Relaxed structures from a DFT study of the etch step (*Si)(*SiH)2SiI + I2(g) → (*Si)(*SiH)SiI2 + *SiHI (I2 breaking the Si-Si chain bond) on Si(110), with one H on each top Si atom

They can include metastable forms, forms that only their symmetry keeps from distorting, and reference structures, such as a clean host or a free molecule. Many lattices were held, and may come from another functional. Learned potentials proposed many of the starting structures, and made any amorphous part.

A slab (23 H, 3 I and 60 Si atoms), relaxed in r2SCAN+rVV10 with the first 24 atoms held:
86
Lattice="11.531 0 0 0 10.8715 0 0 0 27.5" pbc="T T F"
H 0 0.874 6
H 3.844 0.874 6
H 7.687 0.874 6
H 1.922 3.203 6
H 5.766 3.203 6
H 9.609 3.203 6
H 0 6.309 6
H 3.844 6.309 6
H 7.687 6.309 6
H 1.922 8.639 6
H 5.766 8.639 6
H 9.609 8.639 6
Si 0 0 7.214
Si 3.844 0 7.214
Si 7.687 0 7.214
Si 1.922 4.077 7.214
Si 5.766 4.077 7.214
Si 9.609 4.077 7.214
Si 0 5.436 7.214
Si 3.844 5.436 7.214
Si 7.687 5.436 7.214
Si 1.922 9.513 7.214
Si 5.766 9.513 7.214
Si 9.609 9.513 7.214
Si -0.001 1.364 9.122
Si 3.843 1.36 9.127
Si 7.686 1.36 9.128
Si 1.922 2.717 9.125
Si 5.765 2.717 9.132
Si 9.606 2.717 9.126
Si -0.001 6.795 9.126
Si 3.845 6.795 9.124
Si 7.685 6.796 9.122
Si 1.923 8.154 9.126
Si 5.764 8.156 9.126
Si 9.607 8.154 9.124
Si 11.53 0.01 11.04
Si 1.922 4.071 11.044
Si 9.605 4.069 11.047
Si 3.842 5.43 11.037
Si 7.684 5.429 11.033
Si 11.529 5.422 11.035
Si 1.918 9.524 11.036
Si 5.763 9.523 11.04
Si 9.61 9.524 11.034
Si 3.843 0.01 11.051
Si 7.685 0.008 11.052
Si 5.763 4.07 11.063
Si 3.834 6.813 12.931
Si 7.689 6.824 12.921
Si 11.527 6.78 12.945
Si 1.904 8.15 12.937
Si 9.623 8.153 12.935
Si 7.689 1.347 12.992
Si 3.834 1.354 12.986
Si 11.529 1.357 12.969
Si 1.917 2.72 12.969
Si 5.763 2.705 12.999
Si 9.605 2.714 12.971
Si 5.758 8.167 12.955
Si 7.702 5.448 14.811
Si 3.812 5.472 14.85
Si 1.916 4.093 14.875
Si 9.609 4.089 14.878
Si 5.75 4.168 14.853
Si 11.526 5.436 14.871
Si 1.906 9.491 14.855
Si 5.758 9.51 14.882
Si 9.619 9.486 14.855
Si 3.82 10.831 14.878
Si 7.702 10.822 14.886
Si 11.526 10.844 14.866
H 7.678 6.351 16.026
H 3.763 0.805 16.102
H 7.762 0.799 16.107
H 11.525 0.835 16.086
H 1.933 3.231 16.095
H 9.577 3.236 16.103
H 3.828 6.339 16.064
H 11.521 6.317 16.077
H 1.901 8.613 16.063
H 5.745 8.607 16.071
H 9.63 8.6 16.058
I 5.775 3.059 17.072
I 7.984 6.931 18.348
I 8.405 7.849 20.853

A slab (23 H, 3 I and 60 Si atoms), relaxed in r2SCAN+rVV10 with the first 24 atoms held:
86
Lattice="11.531 0 0 0 10.8715 0 0 0 27.5" pbc="T T F"
H 0 0.874 6
H 3.844 0.874 6
H 7.687 0.874 6
H 1.922 3.203 6
H 5.766 3.203 6
H 9.609 3.203 6
H 0 6.309 6
H 3.844 6.309 6
H 7.687 6.309 6
H 1.922 8.639 6
H 5.766 8.639 6
H 9.609 8.639 6
Si 0 0 7.214
Si 3.844 0 7.214
Si 7.687 0 7.214
Si 1.922 4.077 7.214
Si 5.766 4.077 7.214
Si 9.609 4.077 7.214
Si 0 5.436 7.214
Si 3.844 5.436 7.214
Si 7.687 5.436 7.214
Si 1.922 9.513 7.214
Si 5.766 9.513 7.214
Si 9.609 9.513 7.214
Si 0.004 1.37 9.111
Si 3.848 1.358 9.13
Si 7.677 1.354 9.131
Si 1.929 2.717 9.115
Si 9.599 2.709 9.12
Si 3.852 6.793 9.124
Si 7.682 6.793 9.127
Si 11.529 6.8 9.123
Si 1.93 8.152 9.122
Si 5.766 8.155 9.13
Si 9.603 8.153 9.12
Si 5.766 2.722 9.152
Si 1.925 4.084 11.019
Si 9.597 4.067 11.034
Si 3.85 5.433 11.041
Si 7.682 5.433 11.049
Si 11.517 5.415 11.02
Si 1.93 9.51 11.038
Si 9.618 9.539 11.013
Si 0.013 10.87 11.006
Si 3.86 0.009 11.057
Si 7.674 0.004 11.057
Si 5.764 4.073 11.102
Si 5.762 9.505 11.057
Si 0.015 1.354 12.909
Si 1.926 2.701 12.903
Si 9.605 2.68 12.929
Si 11.492 6.747 12.939
Si 7.679 6.877 12.901
Si 1.879 8.09 12.911
Si 9.631 8.201 12.925
Si 7.68 1.34 13.001
Si 3.85 1.365 12.992
Si 3.832 6.779 12.96
Si 5.73 8.183 13.01
Si 5.793 2.747 13.079
Si 0.02 0.011 14.812
Si 1.893 4.009 14.82
Si 0.025 5.358 14.845
Si 1.856 9.435 14.795
Si 9.641 9.559 14.845
Si 3.741 10.784 14.833
Si 9.667 3.991 14.851
Si 3.721 5.414 14.869
Si 8.36 5.892 14.894
Si 5.732 9.556 14.926
Si 7.696 10.847 14.914
Si 5.578 4.035 15.12
H 9.255 6.904 15.51
H 0.074 0.873 16.031
H 1.905 3.143 16.035
H 1.846 8.599 16.032
H 3.494 0.683 16.071
H 7.773 0.856 16.111
H 9.535 3.206 16.111
H 0.03 6.2 16.077
H 3.614 6.29 16.074
H 5.693 8.686 16.133
H 9.751 8.751 16.087
I 6.767 5.869 16.787
I 5.252 2.537 17.083
I 7.977 8.077 18.526

A slab (23 H, 3 I and 60 Si atoms), relaxed in r2SCAN+rVV10 with the first 24 atoms held:
86
Lattice="11.531 0 0 0 10.8715 0 0 0 27.5" pbc="T T F"
H 0 0.874 6
H 3.844 0.874 6
H 7.687 0.874 6
H 1.922 3.203 6
H 5.766 3.203 6
H 9.609 3.203 6
H 0 6.309 6
H 3.844 6.309 6
H 7.687 6.309 6
H 1.922 8.639 6
H 5.766 8.639 6
H 9.609 8.639 6
Si 0 0 7.214
Si 3.844 0 7.214
Si 7.687 0 7.214
Si 1.922 4.077 7.214
Si 5.766 4.077 7.214
Si 9.609 4.077 7.214
Si 0 5.436 7.214
Si 3.844 5.436 7.214
Si 7.687 5.436 7.214
Si 1.922 9.513 7.214
Si 5.766 9.513 7.214
Si 9.609 9.513 7.214
Si 0.004 1.371 9.111
Si 3.848 1.358 9.13
Si 7.677 1.355 9.132
Si 1.929 2.718 9.115
Si 9.598 2.709 9.12
Si 3.851 6.793 9.125
Si 7.682 6.793 9.127
Si 11.529 6.8 9.123
Si 1.93 8.152 9.122
Si 5.766 8.155 9.13
Si 9.603 8.153 9.12
Si 5.766 2.723 9.153
Si 0.013 0 11.006
Si 1.925 4.085 11.019
Si 9.596 4.067 11.033
Si 3.85 5.434 11.042
Si 7.681 5.432 11.049
Si 11.516 5.415 11.021
Si 1.931 9.511 11.037
Si 9.617 9.541 11.012
Si 3.86 0.01 11.056
Si 7.673 0.005 11.058
Si 5.763 4.072 11.105
Si 5.762 9.505 11.057
Si 0.014 1.356 12.908
Si 1.925 2.702 12.903
Si 9.603 2.68 12.928
Si 11.493 6.75 12.938
Si 7.681 6.879 12.898
Si 1.882 8.092 12.911
Si 9.632 8.205 12.925
Si 7.677 1.34 13.004
Si 3.849 1.366 12.992
Si 3.833 6.779 12.96
Si 5.731 8.183 13.01
Si 5.791 2.748 13.084
Si 0.02 0.013 14.811
Si 1.891 4.01 14.819
Si 0.026 5.362 14.845
Si 1.857 9.438 14.795
Si 9.641 9.561 14.847
Si 3.743 10.786 14.831
Si 9.668 3.992 14.851
Si 3.72 5.414 14.87
Si 8.362 5.894 14.893
Si 5.731 9.555 14.927
Si 7.695 10.847 14.918
Si 5.574 4.034 15.129
H 9.257 6.907 15.509
H 0.074 0.876 16.029
H 1.899 3.145 16.035
H 1.847 8.6 16.031
H 3.5 0.686 16.07
H 7.77 0.857 16.114
H 9.539 3.208 16.111
H 0.029 6.203 16.077
H 3.61 6.291 16.073
H 5.685 8.685 16.132
H 9.754 8.752 16.089
I 6.765 5.875 16.784
I 5.236 2.543 17.095
I 7.951 8.117 18.506

A slab (23 H, 3 I and 60 Si atoms), relaxed in r2SCAN+rVV10 with the first 24 atoms held:
86
Lattice="11.531 0 0 0 10.8715 0 0 0 27.5" pbc="T T F"
H 0 0.874 6
H 3.844 0.874 6
H 7.687 0.874 6
H 1.922 3.203 6
H 5.766 3.203 6
H 9.609 3.203 6
H 0 6.309 6
H 3.844 6.309 6
H 7.687 6.309 6
H 1.922 8.639 6
H 5.766 8.639 6
H 9.609 8.639 6
Si 0 0 7.214
Si 3.844 0 7.214
Si 7.687 0 7.214
Si 1.922 4.077 7.214
Si 5.766 4.077 7.214
Si 9.609 4.077 7.214
Si 0 5.436 7.214
Si 3.844 5.436 7.214
Si 7.687 5.436 7.214
Si 1.922 9.513 7.214
Si 5.766 9.513 7.214
Si 9.609 9.513 7.214
Si 0.002 1.372 9.111
Si 3.863 1.368 9.107
Si 7.676 1.364 9.143
Si 1.932 2.706 9.091
Si 9.6 2.716 9.133
Si 3.857 6.795 9.13
Si 11.51 6.801 9.106
Si 1.917 8.136 9.114
Si 5.78 8.15 9.119
Si 9.586 8.162 9.128
Si 5.773 2.74 9.179
Si 7.68 6.769 9.157
Si 0.013 0.018 11.019
Si 1.922 4.083 10.968
Si 3.847 5.417 11.04
Si 11.521 5.416 10.989
Si 1.936 9.518 11.004
Si 5.792 9.506 11.031
Si 9.603 9.579 11.008
Si 3.86 10.84 10.978
Si 7.671 0.057 11.103
Si 9.596 4.058 11.066
Si 7.679 5.409 11.108
Si 5.748 4.048 11.184
Si 1.927 2.712 12.841
Si 0.03 6.853 12.817
Si 3.779 1.286 12.889
Si 11.522 1.396 12.922
Si 3.872 6.768 12.949
Si 5.778 8.118 12.928
Si 1.955 8.155 12.905
Si 9.654 8.205 12.882
Si 9.578 2.728 13.014
Si 7.736 6.829 12.985
Si 7.64 1.36 13.115
Si 5.647 2.652 13.168
Si 1.973 4.105 14.687
Si 0.168 5.523 14.685
Si 0.032 0.042 14.815
Si 1.882 9.482 14.824
Si 5.701 9.463 14.813
Si 9.696 9.526 14.811
Si 3.797 10.792 14.773
Si 9.864 4.114 14.891
Si 3.863 5.498 14.943
Si 7.69 10.683 14.903
Si 8.511 6.019 15.082
H 9.626 6.983 15.224
Si 5.221 3.655 15.389
H 1.676 3.237 15.851
H 0.252 6.335 15.936
H 3.815 0.764 15.992
H 1.852 8.616 16.039
H 5.532 8.622 16.024
H 0.05 0.881 16.051
H 10.183 3.322 16.107
H 3.648 6.369 16.131
H 9.822 8.771 16.088
H 7.726 0.411 16.255
I 7.301 3.073 16.595
I 7.371 6.719 17.171
I 3.901 3.047 17.519

A slab (23 H, 3 I and 60 Si atoms), relaxed in r2SCAN+rVV10 with the first 24 atoms held:
86
Lattice="11.531 0 0 0 10.8715 0 0 0 27.5" pbc="T T F"
H 0 0.874 6
H 3.844 0.874 6
H 7.687 0.874 6
H 1.922 3.203 6
H 5.766 3.203 6
H 9.609 3.203 6
H 0 6.309 6
H 3.844 6.309 6
H 7.687 6.309 6
H 1.922 8.639 6
H 5.766 8.639 6
H 9.609 8.639 6
Si 0 0 7.214
Si 3.844 0 7.214
Si 7.687 0 7.214
Si 1.922 4.077 7.214
Si 5.766 4.077 7.214
Si 9.609 4.077 7.214
Si 0 5.436 7.214
Si 3.844 5.436 7.214
Si 7.687 5.436 7.214
Si 1.922 9.513 7.214
Si 5.766 9.513 7.214
Si 9.609 9.513 7.214
Si 0 1.363 9.123
Si 3.844 1.36 9.126
Si 7.687 1.36 9.128
Si 1.924 2.717 9.124
Si 5.765 2.718 9.133
Si 9.608 2.716 9.125
Si 0 6.795 9.125
Si 3.846 6.794 9.126
Si 7.686 6.795 9.121
Si 1.923 8.153 9.126
Si 5.766 8.155 9.126
Si 9.609 8.153 9.125
Si 0 0.011 11.041
Si 3.844 0.006 11.047
Si 1.924 4.07 11.044
Si 9.607 4.07 11.045
Si 0 5.423 11.034
Si 3.844 5.431 11.041
Si 7.686 5.429 11.03
Si 1.919 9.522 11.036
Si 5.766 9.522 11.041
Si 9.613 9.522 11.035
Si 7.688 0.007 11.051
Si 5.765 4.071 11.063
Si 0.001 6.78 12.946
Si 3.84 6.813 12.937
Si 7.693 6.814 12.918
Si 1.91 8.15 12.939
Si 9.623 8.148 12.936
Si 3.839 1.351 12.98
Si 7.696 1.351 12.987
Si 11.529 1.359 12.971
Si 1.923 2.716 12.967
Si 5.767 2.703 12.998
Si 9.609 2.724 12.976
Si 5.766 8.164 12.955
Si 5.77 4.172 14.844
Si 7.704 5.477 14.833
Si 1.929 4.09 14.871
Si 9.603 4.102 14.883
Si 0.005 5.43 14.868
Si 3.827 5.467 14.853
Si 1.911 9.493 14.854
Si 5.766 9.513 14.879
Si 9.619 9.483 14.858
Si 3.827 10.833 14.875
Si 7.708 10.828 14.882
Si 11.528 10.843 14.868
H 7.66 6.371 16.025
H 3.776 0.812 16.097
H 7.763 0.806 16.105
H 11.526 0.834 16.089
H 1.949 3.222 16.087
H 9.582 3.24 16.102
H 0.019 6.318 16.071
H 3.848 6.33 16.073
H 1.908 8.612 16.062
H 5.762 8.621 16.078
H 9.627 8.598 16.064
I 5.791 3.071 17.078
I 9.32 5.873 18.787
I 7.053 7.265 18.997

A slab (23 H, 3 I and 60 Si atoms), relaxed in r2SCAN+rVV10 with the first 24 atoms held:
86
Lattice="11.531 0 0 0 10.8715 0 0 0 27.5" pbc="T T F"
H 0 0.874 6
H 3.844 0.874 6
H 7.687 0.874 6
H 1.922 3.203 6
H 5.766 3.203 6
H 9.609 3.203 6
H 0 6.309 6
H 3.844 6.309 6
H 7.687 6.309 6
H 1.922 8.639 6
H 5.766 8.639 6
H 9.609 8.639 6
Si 0 0 7.214
Si 3.844 0 7.214
Si 7.687 0 7.214
Si 1.922 4.077 7.214
Si 5.766 4.077 7.214
Si 9.609 4.077 7.214
Si 0 5.436 7.214
Si 3.844 5.436 7.214
Si 7.687 5.436 7.214
Si 1.922 9.513 7.214
Si 5.766 9.513 7.214
Si 9.609 9.513 7.214
Si 0 1.364 9.121
Si 3.845 1.359 9.128
Si 7.687 1.359 9.129
Si 1.924 2.716 9.124
Si 5.766 2.717 9.135
Si 9.608 2.716 9.124
Si 0.001 6.795 9.126
Si 3.845 6.794 9.122
Si 7.685 6.794 9.122
Si 1.923 8.154 9.126
Si 5.766 8.154 9.124
Si 9.609 8.153 9.126
Si 0.001 0.007 11.038
Si 1.924 4.068 11.044
Si 9.608 4.069 11.043
Si 0.001 5.423 11.037
Si 3.843 5.429 11.034
Si 7.688 5.428 11.033
Si 1.921 9.523 11.037
Si 5.767 9.52 11.037
Si 9.613 9.522 11.036
Si 3.847 0.008 11.053
Si 7.687 0.008 11.052
Si 5.765 4.07 11.069
Si 0.002 6.783 12.949
Si 3.838 6.817 12.921
Si 7.696 6.815 12.921
Si 1.91 8.155 12.942
Si 5.767 8.161 12.948
Si 9.625 8.154 12.942
Si 3.842 1.346 12.995
Si 7.693 1.347 12.992
Si 0.002 1.353 12.966
Si 1.924 2.711 12.967
Si 5.767 2.705 13.011
Si 9.611 2.712 12.965
Si 5.766 4.208 14.838
Si 3.805 5.48 14.839
Si 7.727 5.479 14.838
Si 1.923 4.087 14.868
Si 9.61 4.086 14.867
Si 0 5.429 14.868
Si 1.913 9.492 14.864
Si 5.769 9.493 14.88
Si 9.622 9.492 14.864
Si 0.002 10.847 14.87
Si 3.836 10.821 14.889
Si 7.7 10.823 14.887
H 3.806 6.357 16.044
H 7.726 6.354 16.045
H 0.001 0.845 16.085
H 3.801 0.793 16.119
H 7.734 0.797 16.115
H 1.947 3.23 16.091
H 9.585 3.228 16.089
H -0.001 6.305 16.077
H 1.9 8.607 16.068
H 5.771 8.584 16.064
H 9.634 8.609 16.068
I 5.77 3.117 17.115
I 5.746 6.175 18.593
I 5.732 8.751 19.474

A slab (23 H, 3 I and 60 Si atoms), relaxed in r2SCAN+rVV10 with the first 24 atoms held:
86
Lattice="11.531 0 0 0 10.8715 0 0 0 27.5" pbc="T T F"
H 0 0.874 6
H 3.844 0.874 6
H 7.687 0.874 6
H 1.922 3.203 6
H 5.766 3.203 6
H 9.609 3.203 6
H 0 6.309 6
H 3.844 6.309 6
H 7.687 6.309 6
H 1.922 8.639 6
H 5.766 8.639 6
H 9.609 8.639 6
Si 0 0 7.214
Si 3.844 0 7.214
Si 7.687 0 7.214
Si 1.922 4.077 7.214
Si 5.766 4.077 7.214
Si 9.609 4.077 7.214
Si 0 5.436 7.214
Si 3.844 5.436 7.214
Si 7.687 5.436 7.214
Si 1.922 9.513 7.214
Si 5.766 9.513 7.214
Si 9.609 9.513 7.214
Si 3.853 1.356 9.125
Si 7.679 1.357 9.124
Si 11.526 1.367 9.118
Si 1.93 2.714 9.127
Si 5.764 2.726 9.136
Si 9.6 2.718 9.121
Si 0.004 6.803 9.125
Si 3.848 6.793 9.133
Si 7.685 6.795 9.126
Si 1.93 8.157 9.127
Si 5.765 8.151 9.124
Si 9.606 8.152 9.126
Si 1.934 4.085 11.041
Si 9.603 4.094 11.027
Si 0.008 5.427 11.03
Si 3.882 5.407 11.039
Si 7.649 5.407 11.022
Si 1.926 9.544 11.026
Si 5.766 9.524 11.03
Si 9.592 9.506 11.046
Si 11.518 10.864 11.022
Si 3.861 0.031 11.069
Si 7.677 0.018 11.057
Si 5.77 4.001 11.111
Si 0.001 1.373 12.913
Si 7.59 1.439 12.932
Si 1.972 2.664 12.912
Si 9.577 2.679 12.892
Si 7.636 6.777 12.927
Si 3.863 6.865 12.894
Si 1.896 8.184 12.939
Si 3.985 1.45 12.953
Si 0.005 6.757 12.963
Si 9.606 8.108 12.954
Si 5.78 8.212 12.99
Si 5.794 2.968 13.233
Si 3.855 0.045 14.827
Si 7.756 0.026 14.792
Si 11.526 0.021 14.812
Si 9.606 3.98 14.821
Si 9.634 9.516 14.818
Si 1.931 9.589 14.826
Si 1.87 3.949 14.854
Si 11.501 5.33 14.85
Si 7.953 5.618 14.948
Si 3.21 5.841 14.882
Si 5.806 9.611 14.881
H 2.305 6.845 15.506
H 8.566 6.692 15.799
H 7.874 0.822 16.044
H 11.499 0.879 16.038
H 3.779 0.861 16.075
H 9.58 3.145 16.061
H 1.978 3.18 16.126
H 11.498 6.153 16.098
H 9.644 8.726 16.087
H 1.902 8.801 16.096
H 5.85 8.758 16.104
Si 6.72 4.885 16.805
I 4.535 6.212 17.117
I 5.96 2.632 17.291
I 8.001 5.652 18.768

A slab (23 H, 3 I and 60 Si atoms), relaxed in r2SCAN+rVV10 with the first 24 atoms held:
86
Lattice="11.531 0 0 0 10.8715 0 0 0 27.5" pbc="T T F"
H 0 0.874 6
H 3.844 0.874 6
H 7.687 0.874 6
H 1.922 3.203 6
H 5.766 3.203 6
H 9.609 3.203 6
H 0 6.31 6
H 3.844 6.31 6
H 7.687 6.31 6
H 1.922 8.639 6
H 5.766 8.639 6
H 9.609 8.639 6
Si 0 0 7.214
Si 3.844 0 7.214
Si 7.687 0 7.214
Si 1.922 4.077 7.214
Si 5.766 4.077 7.214
Si 9.609 4.077 7.214
Si 0 5.436 7.214
Si 3.844 5.436 7.214
Si 7.687 5.436 7.214
Si 1.922 9.513 7.214
Si 5.766 9.513 7.214
Si 9.609 9.513 7.214
Si 0.011 1.369 9.109
Si 3.864 1.368 9.116
Si 7.67 1.365 9.139
Si 1.937 2.709 9.097
Si 9.604 2.706 9.119
Si 3.859 6.784 9.142
Si 7.673 6.779 9.136
Si 11.519 6.804 9.105
Si 1.928 8.138 9.118
Si 5.769 8.156 9.125
Si 9.589 8.158 9.123
Si 5.771 2.746 9.192
Si 0.019 0.007 11.011
Si 3.848 0 11.013
Si 1.931 4.077 10.986
Si 9.599 4.057 11.034
Si 11.528 5.409 10.982
Si 1.944 9.512 11.017
Si 5.764 9.509 11.045
Si 9.596 9.59 10.989
Si 7.653 0.048 11.09
Si 3.855 5.414 11.067
Si 7.685 5.413 11.065
Si 5.758 4.043 11.218
Si 0.027 6.862 12.798
Si 3.778 1.314 12.949
Si 0 1.377 12.912
Si 1.903 2.735 12.886
Si 7.779 6.884 12.892
Si 1.972 8.137 12.917
Si 5.781 8.108 12.937
Si 9.682 8.23 12.859
Si 9.589 2.703 12.958
Si 3.877 6.727 13.01
Si 7.654 1.341 13.097
Si 5.672 2.651 13.233
Si 1.792 4.13 14.749
H 6.574 4.833 14.688
Si 0.003 5.588 14.702
Si 0.048 0.032 14.812
Si 9.738 4.13 14.808
Si 7.903 5.557 14.795
Si 1.896 9.468 14.831
Si 5.743 9.452 14.829
Si 9.726 9.503 14.807
Si 3.822 10.759 14.794
Si 7.728 10.695 14.91
Si 3.742 5.431 15.016
Si 5.214 3.641 15.512
H 1.411 3.241 15.868
H 0.025 6.419 15.942
H 3.849 0.688 16.041
H 0.055 0.879 16.042
H 1.846 8.604 16.048
H 5.575 8.611 16.043
H 9.914 8.618 15.985
H 9.935 3.356 16.058
H 7.758 0.551 16.2
H 3.58 6.353 16.175
I 7.795 6.817 16.909
I 7.113 3.113 17.059
I 3.645 2.926 17.501
